{"formula": "Ti diffusion along the Σ9 (114)[1-10] symmetric tilt grain boundary in bcc W", "xc": "r²SCAN", "remark": "this method missed its lab check", "E(substitutional Ti) − E(most stable Ti state there) [eV]": 0.00, "energy of the Ti_W–V_W pair relative to the most stable Ti state there [eV]": 2.07, "energy penalty for Ti as an interstitial or interstitialcy relative to its most stable state there [eV]": 1.65}
{"formula": "titanium diffusion in bulk body-centered cubic molybdenum", "xc": "RPBE", "remark": "the same calculation in r2SCAN missed its lab check", "E(substitutional Ti) − E(most stable Ti state there) [eV]": 0.00, "energy of the Ti_Mo–V_Mo pair relative to the most stable Ti state there [eV]": 2.77}